Calculated properties

With PBE+D3(BJ), we obtain for monoclinic W2MoReS8 [Pm] a mean spacing of neighbouring layers of 6.034 Å.

Calculations on a (010) slab of orthorhombic Ga3P2As [Imm2] (5.9 Å slab) with GGA-PBE yield an electron affinity χ of 4.83 eV.

With SevenNet-l3i5 (machine-learned potential), we obtain for tetragonal ZrSnO4 [I41/a] a ΔE_f of -2.41 eV atom⁻¹.

With revPBE, we obtain for a neutral S-on-Se antisite defect (S_Se) (site 1 of 2) in trigonal Zn2SeS [P3m1] (pure-element reservoirs, 32-atom supercell) (remark: doubtful: it includes the strain energy of another functional's geometry) a formation energy of -0.35 eV.